First-principles data

corundum-type In₂O₃ (space group R3̄c, No. 167), -1.5% biaxial strain in the (0001) plane | CHGNet 0.3.0 (machine-learned potential) | strain-induced change in total energy 3.886 meV atom⁻¹ | half-trace of the in-plane stress tensor (compression negative) -3.256 GPa
Ga₂Li₂Sr (space group I4/mmm, No. 139), +3% biaxial strain in the (001) plane, other dimensions held | PET-OMat-S (machine-learned potential) | strain-induced change in total energy 8.095 meV atom⁻¹ | half-trace of the in-plane stress tensor (compression negative) 1.785 GPa
HfMo₂O₈Ti (space group P2/m, No. 10), +1% uniaxial strain along [001] | SevenNet-l3i5 (machine-learned potential) | strain-induced change in total energy 0.395 meV atom⁻¹ | tension-positive uniaxial stress 1.060 GPa
ferroelectric LiNbO₃, -0.5% biaxial strain in the (10-10) plane | DFT (PBEsol) | strain-induced change in total energy 0.494 meV atom⁻¹ | half-trace of the in-plane stress tensor (compression negative) -1.263 GPa